{"compound": "fcc Pd", "method": "PW91", "bulk modulus [GPa]": 169, "measured": "bulk modulus 190 GPa (298 K)"}
{"compound": "LiGaIr4O8 (lithium gallium iridium oxide)", "space_group": "F-43m", "system": "on the lattice of LiInIr4O8", "method": "DFT-r2SCAN", "remark": "doubtful", "DOS within ~0.4 eV of EF [states/eV per atom]": 0.245}